amorphous phase of In-Ga-Zn-O with 1:3:6 cation stoichiometry, Zn atom (bonded to 3 O; to 4 O without the defect; 2.52 Å from the defect) at an O vacancy (charge 0; the missing O was bonded to 1 Ga and 3 Zn; nearest metals Ga at 1.6 Å, Zn at 1.6 Å, Zn at 1.9 Å, Zn at 2.5 Å and Zn at 3.3 Å) by LAK on r2SCAN geometries (remark: such values missed their lab check; a learned potential made the glass) → C_Q(⁶⁷Zn) 49.8 MHz
amorphous oxide of Ga and Zn in the atomic ratio 1:2, Zn atom (bonded to 4 O; 3.99 Å from the defect) at an O vacancy (charge 0; the missing O was bonded to 1 Ga and 3 Zn; nearest metals Zn at 1.5 Å, Ga at 1.7 Å, Zn at 2.0 Å, Zn at 3.1 Å and Zn at 3.2 Å) by DFT (r2SCAN) (remark: such values missed their lab check; a learned potential made the glass) → C_Q(⁶⁷Zn) -32.9 MHz, η_Q 0.46
underdense amorphous InGaZnO₄ of density 4.75 g/cm³, Zn atom (neighbours O at 1.91, 1.92 and 1.95 Å; H at 1.77 Å; nearest metal Zn at 2.90 Å; 1.69 Å from the defect) at an O vacancy holding one H (charge -1; as H on metal; the missing O was bonded to 1 In and 3 Zn; nearest metals Zn at 1.7 Å, In at 2.0 Å, Zn at 2.3 Å, Zn at 3.1 Å and Zn at 3.2 Å) by HSE06 on r2SCAN geometries (remark: such values missed their lab check; a learned potential made the glass; it may ionize in a larger cell; metals trap two of the electrons, and in HSE06 such forms are almost never as stable as charge +1) → C_Q(⁶⁷Zn) 22.2 MHz, η_Q 0.36
amorphous In-Ga-Zn oxide (In:Ga:Zn = 10:1:1), Zn atom (bonded to 4 O; 3.35 Å from the defect) at an O vacancy (charge 0; the missing O was bonded to 3 In; nearest metals In at 2.0 Å, In at 2.1 Å, In at 2.3 Å, In at 2.9 Å and Zn at 3.2 Å) by HSE06 on r2SCAN geometries (remark: such values missed their lab check; a learned potential made the glass; it may ionize in a larger cell) → C_Q(⁶⁷Zn) 27.1 MHz
amorphous In-Ga-Zn oxide (In:Ga:Zn = 2:1:2), Zn atom (bonded to 3 O; to 4 O without the defect; 2.40 Å from the defect) at interstitial H (charge -1; as a hydroxyl; nearest metals Zn at 2.3 Å, Zn at 2.4 Å, In at 2.5 Å, In at 2.7 Å and In at 3.3 Å) by DFT (r2SCAN) (remark: such values missed their lab check; a learned potential made the glass; metals trap two of the electrons, and in HSE06 such forms are almost never as stable as charge +1; includes a lasting rearrangement of the glass) → C_Q(⁶⁷Zn) 55.3 MHz, η_Q 0.29
amorphous oxide of Ga and Zn in the atomic ratio 1:5, Zn atom (bonded to 4 O; 3.38 Å from the defect) at an O vacancy (charge +2; the missing O was bonded to 1 Ga and 2 Zn; nearest metals Zn at 2.0 Å, Ga at 2.0 Å, Zn at 2.5 Å, Zn at 3.2 Å and Ga at 3.2 Å) by DFT (r2SCAN) (remark: such values missed their lab check; a learned potential made the glass; the sign means little, as η is near 1) → C_Q(⁶⁷Zn) -38.9 MHz, η_Q 0.92
amorphous phase of In-Ga-Zn-O with 2:1:1 cation stoichiometry, Zn atom (bonded to 4 O; 3.72 Å from the defect) at interstitial H (charge -1; as a hydroxyl; nearest metals Ga at 2.4 Å, Ga at 2.7 Å, In at 2.7 Å, Ga at 2.8 Å and Ga at 3.1 Å) by LAK on r2SCAN geometries (remark: such values missed their lab check; a learned potential made the glass; the structure isn't a minimum in HSE06; it may ionize in a larger cell; metals trap two of the electrons, and in HSE06 such forms are almost never as stable as charge +1) → C_Q(⁶⁷Zn) -14.5 MHz
amorphous In-Ga-Zn oxide (In:Ga:Zn = 1:1:4), Zn atom (bonded to 4 O; 3.59 Å from the defect) at an O vacancy holding one H (charge +1; as H on metal; the missing O was bonded to 2 Ga and 1 Zn; nearest metals Zn at 1.9 Å, Ga at 1.9 Å, Ga at 1.9 Å, Ga at 3.2 Å and Ga at 3.4 Å) by DFT (r2SCAN) (remark: such values missed their lab check; a learned potential made the glass) → C_Q(⁶⁷Zn) -18.1 MHz, η_Q 0.26
amorphous phase of In-Ga-Zn-O with 1:3:2 cation stoichiometry, Zn atom (bonded to 4 O; 2.55 Å from the defect) at interstitial H (charge -1; as a hydroxyl; nearest metals Ga at 2.4 Å, Zn at 2.5 Å, In at 3.1 Å, Ga at 3.4 Å and Zn at 3.7 Å) by DFT (r2SCAN) (remark: such values missed their lab check; a learned potential made the glass; it may ionize in a larger cell; metals trap two of the electrons, and in HSE06 such forms are almost never as stable as charge +1) → C_Q(⁶⁷Zn) 16.6 MHz, η_Q 0.43
amorphous oxide of Ga and Zn in the atomic ratio 2:1, Zn atom (bonded to 4 O and 1 H; to 4 O without the defect; 1.88 Å from the defect) at an O vacancy holding one H (charge +1; as H on metal; the missing O was bonded to 2 Ga and 1 Zn; nearest metals Ga at 1.8 Å, Zn at 2.0 Å, Ga at 2.5 Å, Zn at 3.1 Å and Ga at 3.3 Å) by LAK on r2SCAN geometries (remark: such values missed their lab check; a learned potential made the glass) → C_Q(⁶⁷Zn) 16.6 MHz
amorphous phase of In-Ga-Zn-O with 4:2:3 cation stoichiometry, Zn atom (bonded to 4 O at 1.89 to 2.12 Å), non-defective cell, melt-quench realization 3 by r2SCAN with semicore states (remark: such values missed their lab check; a learned potential made the glass) → C_Q(⁶⁷Zn) -27.3 MHz
amorphous phase of In-Ga-Zn-O with 3:1:2 cation stoichiometry, Zn atom (bonded to 5 O; 3.48 Å from the defect) at an O vacancy (charge 0; the missing O was bonded to 2 In and 1 Ga; nearest metals In at 1.7 Å, In at 2.3 Å, Ga at 2.4 Å, Ga at 3.1 Å and Zn at 3.5 Å) by LAK on r2SCAN geometries (remark: such values missed their lab check; a learned potential made the glass; it may ionize in a larger cell) → C_Q(⁶⁷Zn) 23.2 MHz
amorphous oxide of In and Zn in the atomic ratio 1:5, Zn atom (bonded to 4 O; 3.89 Å from the defect) at an O vacancy holding two H (charge +2; as one H on metal and a hydroxyl; the missing O was bonded to 3 In; nearest metals In at 2.1 Å, In at 2.2 Å, In at 2.9 Å, Zn at 3.5 Å and In at 3.6 Å) by HSE06 on r2SCAN geometries (remark: such values missed their lab check; a learned potential made the glass) → C_Q(⁶⁷Zn) 23.3 MHz
amorphous phase of In-Ga-Zn-O with 1:1:2 cation stoichiometry, Zn atom (bonded to 4 O at 1.89 to 1.99 Å), non-defective cell, melt-quench realization 5 by r2SCAN with semicore states (remark: such values missed their lab check; a learned potential made the glass) → C_Q(⁶⁷Zn) 18.5 MHz
amorphous phase of In-Ga-Zn-O with 1:2:1 cation stoichiometry, Zn atom (bonded to 4 O at 1.91 to 2.20 Å), non-defective cell, melt-quench realization 2 by HSE06 on r2SCAN geometries (remark: such values missed their lab check; a learned potential made the glass) → C_Q(⁶⁷Zn) 29.2 MHz
amorphous phase of In-Ga-Zn-O with 5:1:3 cation stoichiometry, Zn atom (bonded to 5 O; to 4 O without the defect; 3.96 Å from the defect) at interstitial H (charge -1; as H on metal; nearest metals In at 2.0 Å, In at 2.1 Å, In at 2.3 Å, Zn at 2.8 Å and Ga at 3.4 Å) by HSE06 on r2SCAN geometries (remark: such values missed their lab check; a learned potential made the glass; usually not the lowest form at this charge) → C_Q(⁶⁷Zn) -11.4 MHz